Simulation summary

Within HSE06 + spin-orbit coupling, free holes in Y4Te3S4 (C2/m, No. 12) is found to have a S at carrier concentration 1e+18 cm⁻³ and T = 900 K of 711 μV K⁻¹, a S at carrier concentration 1e+19 cm⁻³ and T = 900 K of 513 μV K⁻¹, a S at carrier concentration 1e+20 cm⁻³ and T = 900 K of 315 μV K⁻¹ and a S at carrier concentration 1e+21 cm⁻³ and T = 900 K of 121 μV K⁻¹.
Conduction-band electrons in Ca2ZnO3 (Immm, No. 71) was studied in r2SCAN + spin-orbit coupling, where its S at carrier concentration 1e+18 cm⁻³ and T = 900 K equals -516 μV K⁻¹, its S at carrier concentration 1e+19 cm⁻³ and T = 900 K equals -320 μV K⁻¹ and its S at carrier concentration 1e+20 cm⁻³ and T = 900 K equals -142 μV K⁻¹.
Holes in RbBF4 (Pnma) was studied in HSE06 + spin-orbit coupling (remark: The holes are so heavy that they may hop rather than move in bands, which the calculation assumes), where its S at carrier concentration 1e+18 cm⁻³ and T = 900 K equals 961 μV K⁻¹, its S at carrier concentration 1e+19 cm⁻³ and T = 900 K equals 762 μV K⁻¹, its S at carrier concentration 1e+20 cm⁻³ and T = 900 K equals 564 μV K⁻¹ and its S at carrier concentration 1e+21 cm⁻³ and T = 900 K equals 365 μV K⁻¹.
Within r2SCAN + spin-orbit coupling, conduction-band electrons in chalcopyrite lithium indium telluride is found to have a S at carrier concentration 1e+18 cm⁻³ and T = 900 K of -662 μV K⁻¹, a S at carrier concentration 1e+19 cm⁻³ and T = 900 K of -466 μV K⁻¹, a S at carrier concentration 1e+20 cm⁻³ and T = 900 K of -286 μV K⁻¹ and a S at carrier concentration 1e+21 cm⁻³ and T = 900 K of -142 μV K⁻¹.
Conduction-band electrons in weberite calcium pyroantimonate was studied in r2SCAN + spin-orbit coupling, where its S at carrier concentration 1e+18 cm⁻³ and T = 900 K equals -502 μV K⁻¹, its S at carrier concentration 1e+19 cm⁻³ and T = 900 K equals -306 μV K⁻¹ and its S at carrier concentration 1e+20 cm⁻³ and T = 900 K equals -131 μV K⁻¹.
Electrons in La4Bi2O9 (P1) was studied in r2SCAN + spin-orbit coupling, where its S at carrier concentration 1e+18 cm⁻³ and T = 900 K equals -705 μV K⁻¹, its S at carrier concentration 1e+19 cm⁻³ and T = 900 K equals -507 μV K⁻¹, its S at carrier concentration 1e+20 cm⁻³ and T = 900 K equals -310 μV K⁻¹ and its S at carrier concentration 1e+21 cm⁻³ and T = 900 K equals -126 μV K⁻¹.
Within r2SCAN + spin-orbit coupling, free holes in PbFCl-type lead fluoroiodide is found to have a S at carrier concentration 1e+18 cm⁻³ and T = 900 K of 750 μV K⁻¹, a S at carrier concentration 1e+19 cm⁻³ and T = 900 K of 552 μV K⁻¹, a S at carrier concentration 1e+20 cm⁻³ and T = 900 K of 359 μV K⁻¹ and a S at carrier concentration 1e+21 cm⁻³ and T = 900 K of 190 μV K⁻¹.
Conduction-band electrons in spinel magnesium gallate (Fd-3m, No. 227) was studied in r2SCAN + spin-orbit coupling, where its S at carrier concentration 1e+18 cm⁻³ and T = 900 K equals -486 μV K⁻¹, its S at carrier concentration 1e+19 cm⁻³ and T = 900 K equals -290 μV K⁻¹ and its S at carrier concentration 1e+20 cm⁻³ and T = 900 K equals -119 μV K⁻¹.
Electrons in Ag2ZnAlF7 (Imma) was studied in r2SCAN + spin-orbit coupling, where its S at carrier concentration 1e+18 cm⁻³ and T = 900 K equals -557 μV K⁻¹, its S at carrier concentration 1e+19 cm⁻³ and T = 900 K equals -360 μV K⁻¹ and its S at carrier concentration 1e+20 cm⁻³ and T = 900 K equals -174 μV K⁻¹.
Within HSE06 + spin-orbit coupling, electrons in Mg4TeSe2S (P-4m2) is found to have a S at carrier concentration 1e+18 cm⁻³ and T = 900 K of -450 μV K⁻¹, a S at carrier concentration 1e+19 cm⁻³ and T = 900 K of -257 μV K⁻¹ and a S at carrier concentration 1e+20 cm⁻³ and T = 900 K of -105 μV K⁻¹.
Within r2SCAN + spin-orbit coupling, conduction-band electrons in lutetium tritelluride (Cmcm, No. 63) (remark: The undoped crystal's own electrons and holes change the coefficient by 10 μV/K or more up to 10²¹ per cm³ at 300 K, up to 10²¹ at 600 K and up to 10²¹ at 900 K, and the second set's often at heavier doping and lower temperature too. Those values hang on the overlap, and on giving electrons and holes the same relaxation time. r2SCAN can close a real gap) is found to have a S at carrier concentration 1e+18 cm⁻³ and T = 900 K of -10 μV K⁻¹, a S at carrier concentration 1e+19 cm⁻³ and T = 900 K of -10 μV K⁻¹, a S at carrier concentration 1e+20 cm⁻³ and T = 900 K of -10 μV K⁻¹ and a S at carrier concentration 1e+21 cm⁻³ and T = 900 K of -7 μV K⁻¹.
Conduction-band electrons in cubic double perovskite Ba2ZnUO6 was studied in r2SCAN + spin-orbit coupling (remark: The undoped crystal's own electrons and holes change the coefficient by 10 μV/K or more up to 10¹⁹ per cm³ at 900 K, and the second set's often at heavier doping and lower temperature too. Those values, of which some even have their sign reversed, hang on the gap, and on giving electrons and holes the same relaxation time. r2SCAN usually makes a gap too narrow. HSE06 gives these bands a gap of 3.27 eV; The electrons are so heavy that they may hop rather than move in bands, which the calculation assumes), where its S at carrier concentration 1e+18 cm⁻³ and T = 900 K equals 1022 μV K⁻¹, its S at carrier concentration 1e+19 cm⁻³ and T = 900 K equals -424 μV K⁻¹, its S at carrier concentration 1e+20 cm⁻³ and T = 900 K equals -420 μV K⁻¹ and its S at carrier concentration 1e+21 cm⁻³ and T = 900 K equals -216 μV K⁻¹.